Calculated properties

hydrogen-terminated GaN(0001) surface, neutral P atom on N's site, 0.75 ML H coverage, 1.05 nm² surface cell by rev-vdW-DF2//r2SCAN+rVV10 (remark: r2SCAN+rVV10 missed its lab check; includes a rearrangement of the surface) => segregation energy from the sixth to the fourth atomic layer, negative if favourable -0.26 eV